A Ga atom (bonded to 5 O; 2.83 Å from the defect) at an O vacancy holding one H (charge -1; as H on metal; the missing O was bonded to 2 Ga and 2 Zn; nearest metals Ga at 1.3 Å, Zn at 1.8 Å, Zn at 2.1 Å, Zn at 3.2 Å and Zn at 3.4 Å) in amorphous Ga-Zn oxide (Ga:Zn = 1:1) was studied in DFT (r2SCAN) (remark: not checked against measurements; a learned potential made the glass; metals trap two of the electrons, and in HSE06 such forms are almost never as stable as charge +1; without the cell's charged background, about 0.2 eV higher per unit of positive charge; with the core hole its sign may differ), where its ΔE_B(Ga 1s, initial state) with respect to the pristine-film Ga average equals 0.30 eV and its initial-state Ga 1s core-level binding energy shift relative to the same atom in the defect-free structure equals 0.16 eV. Within r²SCAN+rVV10, SiH3(NMe2) adsorbed on bare bixbyite Y2O3(111) (intact molecule, surface coverage 0.52 nm^-2) is found to have a total Bader charge summed over the adsorbate atoms, net of nuclear charge of 0.04 e and an adsorbate-induced shift of the vacuum level of 0.10 eV.